Calculated properties

Q: What does GLLB-SC give for Sn5ZnO6 in Pmm2 (+2% uniaxial strain along [010], other dimensions held)?
A: The orientationally averaged effective hole mass (harmonic average) is 0.905 m_e.

Q: What does PBEsol give for molybdenum oxide (Mo₃O) in P3̄1c?
A: The unit-cell parameter a is 4.974 Å, the lattice parameter c is 9.732 Å, the crystal density is 9.679 g cm⁻³ and the nearest-neighbor distance averaged over all atoms is 2.153 Å.

Task: estimate the r2SCAN result for Pt₂Ni₂SiGe₃ in Pm (+1.5% biaxial strain in the (010) plane).
Answer: N(E) within ~0.2 eV of EF 0.299 states/eV per atom, strain energy per atom 4.064 meV per atom and mean in-plane stress σ∥ (positive = tensile) 2.994 GPa

Q: What does LDA give for CSi₂O₆ in C2?
A: The ΔEf is -2.51 eV atom⁻¹.